[DFT (PBEsol)] Zr2FeSi2 in C2/m, (010) surface, 3.9 Å film: surface energy = 2.6 J/m2